Calculated properties

* Zr$_{3}$O$_{3}$N$_{2}$ [Cmc2$_{1}$]: r2SCAN meta-GGA clamped-ion dielectric permittivity ε(∞) 5.44, phonon contribution to the static permittivity 13.6, refr. index 2.33, optical anisotropy Δn 0.131, reflectivity below the band gap 0.160, α$_{e}$ 16.4 Å³ per formula unit
* Ba5V3O12F [P63/m]: r2SCAN meta-GGA clamped-ion dielectric permittivity ε(∞) 3.25, phonon contribution to the static permittivity 7.18, refr. index 1.80, optical anisotropy Δn 0.018, reflectivity below the band gap 0.082, α$_{e}$ 38.1 Å³ per formula unit
* K$_{3}$BiO$_{3}$ [I-43m]: r2SCAN meta-GGA clamped-ion dielectric permittivity ε(∞) 2.99, phonon contribution to the static permittivity 3.67, refr. index 1.73, optical anisotropy Δn 0.000, reflectivity below the band gap 0.071, α$_{e}$ 14.5 Å³ per formula unit
* CuAu$_{2}$PS$_{4}$ [P1]: HSE06 hybrid DFT clamped-ion dielectric permittivity ε(∞) 7.11, refr. index 2.67, optical anisotropy Δn 0.190, reflectivity below the band gap 0.207, α$_{e}$ 26.2 Å³ per formula unit